layer of Al adatoms on the Al/Rh-terminated (110) surface of RhAl, periodic surface cell of 1.01 square nanometres; RPBE//rev-vdW-DF2 (remark: not checked against measurements; lies above a mixture of thinner and denser layers in rev-vdW-DF2); E_form per adsorbate (mean, 5.9 nm⁻², μ_Al = bulk Al) -0.25 eV; E_form per adsorbate (mean, 7.9 nm⁻², μ_Al = bulk Al) -0.29 eV; E_form per adsorbate (mean, 9.9 nm⁻², μ_Al = bulk Al) -0.29 eV
layer of adsorbed C5H5 on a Ni(111) slab, periodic surface cell of 1.32 square nanometres; r2SCAN+rVV10//rev-vdW-DF2 (remark: not checked against measurements); adlayer formation energy per adsorbate at 0.8/nm², with gaseous CH4 and H2 as reference states 4.71 eV; adlayer formation energy per adsorbate at 1.5/nm², with gaseous CH4 and H2 as reference states 4.80 eV; adlayer formation energy per adsorbate at 3.0/nm², with gaseous CH4 and H2 as reference states 4.98 eV
overlayer of N(CH3)2 on Si-terminated C49-TiSi2(021) (a < c < b setting), periodic surface cell of 1.36 square nanometres; rev-vdW-DF2 (remark: not checked against measurements; the surface itself rearranges; may be far too high, as forms that rebuild the surface were set aside); mean formation energy per adsorbate at 6.6 per nm², referenced to CH4(g), NH3(g) and H2(g) 1.87 eV; mean formation energy per adsorbate at 7.4 per nm², referenced to CH4(g), NH3(g) and H2(g) 2.23 eV
an adlayer of Cp on Al/Ni-terminated NiAl(110), 1.64 nm² cell; optB88-vdW//rev-vdW-DF2 (remark: not checked against measurements; a forced packing, past saturation); adlayer formation energy per adsorbate at 6.1/nm², with gaseous CH4 and H2 as reference states 6.64 eV
CH adsorbed on Si/Ti-terminated Ti5Si3(0001), periodic surface cell of 1.44 square nanometres; rev-vdW-DF2 (remark: not checked against measurements; the surface itself rearranges); adlayer formation energy per adsorbate at 9.0/nm², with gaseous CH4 and H2 as reference states 1.14 eV
adlayer of OH on the Al-terminated (110) surface of Al3Ti, periodic surface cell of 1.4 square nanometres; r2SCAN+rVV10//rev-vdW-DF2 (remark: not checked against measurements; the surface itself rearranges); adlayer formation energy per adsorbate at 10.7/nm², with gaseous H2O and H2 as reference states -1.52 eV; adlayer formation energy per adsorbate at 12.9/nm², with gaseous H2O and H2 as reference states -1.54 eV; adlayer formation energy per adsorbate at 15.0/nm², with gaseous H2O and H2 as reference states -1.48 eV
tungsten (110) substrate carrying an adsorbed layer of atomic fluorine, periodic surface cell of 1.14 square nanometres; r2SCAN+rVV10//rev-vdW-DF2; average formation energy per adsorbed species at 0.9 per square nanometre, relative to F2 in the gas phase -4.14 eV; average formation energy per adsorbed species at 2.6 per square nanometre, relative to F2 in the gas phase -4.22 eV; average formation energy per adsorbed species at 5.3 per square nanometre, relative to F2 in the gas phase -4.23 eV; average formation energy per adsorbed species at 7.9 per square nanometre, relative to F2 in the gas phase -4.23 eV; average formation energy per adsorbed species at 10.5 per square nanometre, relative to F2 in the gas phase -4.21 eV; average formation energy per adsorbed species at 14.1 per square nanometre, relative to F2 in the gas phase -4.14 eV
CH3C adsorbed on Si-terminated tetragonal MoSi2(112), periodic surface cell of 1.24 square nanometres; RPBE//rev-vdW-DF2 (remark: not checked against measurements; the surface itself rearranges; lies above a mixture of thinner and denser layers in rev-vdW-DF2); adlayer formation energy per adsorbate at 8.1/nm², with gaseous CH4 and H2 as reference states 2.79 eV